First-principles data

hexagonal SnNaSb [P6_3mc, #186] was studied in optB88-vdW, where its cell volume per atom equals 33.1 Å^3/atom.